amorphous SiO₂ slab with an areal density of 4.1 OH per nm², etch step (*O)3Si(OH) + HF(g) + HF(g) → (*O)3SiF + HF(g) + H2O(g) (HF replacing OH, with a second HF as the proton's relay), initial first coordination shell of one Si: four O neighbors at 1.59, 1.61, 1.64, 1.65 Å, in-plane cell area 1.45 nm² by RPBE//r²SCAN+rVV10 (remark: r2SCAN+rVV10 missed its lab check on barriers; one patch of a glass that a learned potential made; one site of one small amorphous model; the surface is metastable, as it has a lower form) → forward activation barrier starting from the adsorbed reactant 1.50 eV, transition state energy with respect to the separated reactants 0.69 eV, reverse barrier from the adsorbed products 1.11 eV, Ea,overall (largest rise from any state to a later one, incl. desorption) 1.50 eV